{"compound": "rhombohedral Cu₃In₂Sn₃", "space_group": "R3̄m", "method": "MS0", "remark": "doubtful: it includes the strain energy of another functional's geometry", "enthalpy of formation [eV atom⁻¹]": 0.21}
{"compound": "Mn2Ir4GaAl", "space_group": "P4/mmm", "method": "rVV10", "total magnetic moment per atom [μB/atom]": 1.01}
{"compound": "trigonal Zn₇HgSe₇Te", "space_group": "P3m1", "method": "Stillinger-Weber (force field)", "mean atomic volume [Å3/atom]": 24.2}
{"compound": "hexagonal CeCo₃B₂", "space_group": "P6/mmm", "system": "(0001) plane strained biaxially by +3%", "method": "LAK", "DOS near EF (about ±0.2 eV) [states/eV per atom]": 0.626}
{"compound": "monoclinic CuOF", "space_group": "C2/m", "method": "RPA@r²SCAN", "enthalpy of formation [eV atom⁻¹]": -0.80}
{"compound": "AuCu4In", "space_group": "Cmmm", "method": "HSEsol", "theoretical electronic band gap [eV]": 0.00}
{"compound": "tetragonal Ir₃Pt₂Al₅", "space_group": "P4/mmm", "system": "(001) plane strained biaxially by -2%", "method": "DFT (PBEsol)", "mean atomic volume [Å3/atom]": 13.6}
{"compound": "cubic CoAl₇", "space_group": "Fm3̄m", "method": "optB86b-vdW", "DOS near EF (about ±0.2 eV) [states/eV per atom]": 0.484}